First-principles data

1. gaseous CoI⁻, quartet, anion of: cobalt monoiodide: r2SCAN-D4//ωB97X-D3(BJ) (remark: the doublet is spin-contaminated, so the true gap may differ much; a ground state's spin is unsure) electronic energy difference E(doublet) − E(quartet) 0.40 eV
2. low-density amorphous InGaZnO4 (4.75 g/cm³), In atom (neighbours O at 2.03, 2.04, 2.07 and 2.25 Å; nearest metal Ga at 3.25 Å), melt-quench model no. 3, without defects: r2SCAN ΔSCF (remark: not checked against measurements; a learned potential made the glass) core-electron binding energy shift ΔCEBE of In 3d from the In mean in the defect-free film 0.40 eV